individual rhenium atom adsorbed on Si(111) whose outermost atoms are each terminated by one fluorine atom by r²SCAN+rVV10 (remark: the adatom is metastable, as it's lower once it enters or rearranges the surface; an idealized termination) => shortest distance to an Si atom at the most stable adsorption site 2.29 Å, elevation above the unadsorbed surface's outermost atom at the energetically lowest site -1.25 Å, Bader partial charge at the energetically preferred site -0.74 e, adatom spin moment magnitude (Hirshfeld) at the preferred adsorption site 0.63 μB